With r2SCAN meta-GGA, we obtain for the N-Ta pair (NO–TaHf) in monoclinic HfO₂ (3-fold Hf-coordinated O site, mean distance 2.08 Å, total magnetic moment 0 μB for q = +2 and 1 μB for q = +1) (remark: one charge is never the lowest (negative U); one vibration describes it poorly; from an extrapolated curve; such values missed their lab check) a Huang–Rhys factor on the q = +2 potential energy surface, starting from the q = +1 structure of 22.